| Compound | Symmetry | Case | Theory | Remark | Enthalpy of formation [eV/atom] | expt. |
|---|---|---|---|---|---|---|
| In3BN2As2 | Cm | - | AM05 | doubtful: it includes the strain energy of another functional's geometry | 0.1 | - |
| MgGeZnSe3 | P3m1 | - | LDA | doubtful: it includes the strain energy of another functional's geometry | -0.6 | - |
| YHfFe2CGe2 | Cm | - | PET-OMat-S (machine-learned potential) | - | -0.5 | - |
| BaZnGa2Ge | F222 | ordered variant in F222 | r2SCAN | - | -0.4 | - |
| Ba4Zn6TlInSn8 | I-42m | - | r²SCAN+SOC | doubtful: it includes the strain energy of another functional's geometry | -0.4 | - |
| Li4FeN2 (lithium nitridoferrate(II)) | Immm | - | HSE06 | doubtful: the run may have ended in a false, metastable or unconverged electronic or spin state | -0.3 | - |
| Zr2Pd2InAs | I-42d | - | WC | doubtful: it includes the strain energy of another functional's geometry | -0.7 | - |
| Mo5Cu2 | C2/m | - | PET-OMat-S (machine-learned potential) | - | 0.3 | - |
| Mg2AuInS4 | I-42m | - | PET-MAD-S 1.6 (machine-learned potential) | - | -1.0 | - |
| Mo3GaC2 | P63/mmc | - | TPSS | doubtful: it includes the strain energy of another functional's geometry | -0.1 | - |
| ScPd5Sb | P4/mmm | - | HSE06 | - | -0.9 | - |
| NaCdCO3F | P-6m2 | - | r2SCAN | - | -1.9 | - |
| LaInSeTe | R3m | - | HSE06 | - | -1.4 | - |
| MnFe4Co2Ni | I4/mmm | - | PBEsol | - | 0.1 | - |
| BaMgAg5P2 | P4/mmm | - | r2SCAN | doubtful: it includes the strain energy of another functional's geometry | -0.3 | - |
| Ti5Se3S | Cm | - | SCAN | doubtful: it includes the strain energy of another functional's geometry | -1.2 | - |
| TaCr2Mo8 | C2/m | - | HSE06 | - | 0.2 | - |
| CsAgBr2I | I4/mmm | - | PBEsol+D3(BJ) | doubtful | -1.2 | - |
| AsSb | P63/mmc | - | RPA@r²SCAN | - | 0.2 | - |
| NbMo2Pt2Ge6 | Cm | - | r²SCAN+SOC | doubtful: it includes the strain energy of another functional's geometry | -0.1 | - |
| Ga2AlP2As | I4/mmm | - | HSE06 | doubtful: it includes the strain energy of another functional's geometry | -0.1 | - |
| TaZr2C | Cmmm | - | LDA | doubtful: it includes the strain energy of another functional's geometry | -0.3 | - |
| Ga2Bi2Se5 | P-3m1 | - | r²SCAN+rVV10 | - | -0.4 | - |
| TiNi3 | Pmmn | - | r2SCAN | - | -0.4 | TiNi3 (P63/mmc): formation enthalpy -140.16 kJ/mol (298 K) |
| C16H28N2O2Zn | C2 | - | r²SCAN+rVV10 | - | -0.2 | - |
| TiWNiAl5 | P2 | - | LAK | doubtful: it includes the strain energy of another functional's geometry | -0.3 | - |
| C12H4F4At2O2 | P-1 | - | HSE06+D3(BJ) | doubtful: it includes the strain energy of another functional's geometry | -0.3 | - |
| Ir4Al5Ge | Cmmm | - | vdW-DF-C09 | doubtful: it includes the strain energy of another functional's geometry | -0.5 | - |
| NaMgYI6 | P312 | - | SevenNet-l3i5+D3(BJ) (machine-learned potential) | - | -1.5 | - |
| Ti2ReGa2 | P4/mbm | - | PET-OMat-S (machine-learned potential) | - | -0.4 | - |
| CrNb2CN2 | I4/mmm | - | PBEsol | - | -0.7 | - |
| Mo2WSnS8 | Amm2 | - | optB88-vdW | doubtful: it includes the strain energy of another functional's geometry | -0.6 | - |